Calculated properties

Crystal  Symmetry  Method  Result
monoclinic Ni2 O4 Sr1  P21/m, no. 11  r2SCAN+U shifted to the HSE06 gap  calculated energy difference ΔE (absorption onset minus band gap) 0.33 eV; threshold energy for direct absorption of 10 per micrometer 2.82 eV; α at 589 nm (direct transitions only) 0.00 per μm; photovoltaic efficiency limit of a 0.5 μm film from direct optical transitions 13.7 %
rhombohedral Rh3 Sc2 Zr2  R-3m, no. 166  DFT (r2SCAN)  reflectance at 450 nm 38 %; reflectance at 550 nm 48 %; reflectance at 633 nm 51 %; reflectance at 650 nm 51 %